DFT results

Formula & Space group & Method & Remark & DFT-r2SCAN energy of side-by-side NH₃ dissociation products [eV] \\
\hline
Ba4 Ge1 O3(110) surface & Cmcm & r²SCAN & on (110), nearest to Ba and O & -0.82 \\
C4 Hf1 Ti3(01-18) surface & R-3m & r²SCAN & on (01−18), N next to Hf, H to C & -0.59 \\
N8 Nd4 Sm1 Ta2 Tb1(241) surface & C2/m & r²SCAN & on (241), N next to Nd, H to N & -1.36 \\
C1 Ge2 Sc6 Se3(131) surface & C2/m & r²SCAN & on (131), N next to Sc, H to C & -1.00 \\
Ga1 S4 Y4 Zr1(310) surface & I4/m & r²SCAN & on (310), N next to Y, H to Ga, Y and Zr & -0.67 \\
Co1 Cu1 Ge2 La2 N2(111) surface & P-4m2 & r²SCAN & on (111), nearest to La and N & -0.55 \\
As4 Ca1 Eu2(311) surface & Fdd2 & r²SCAN & on the As side of (311), N next to Ca and Eu, H to As & -0.37 \\
Ba5 O1 Sn3(100) surface & I4/mcm & r²SCAN & on (100), N next to Ba, H to Sn & -0.99 \\
C2 N2 Sr1 Zr3(01-18) surface & R-3m & r²SCAN & on (01−18), nearest to N and Sr & -1.47 \\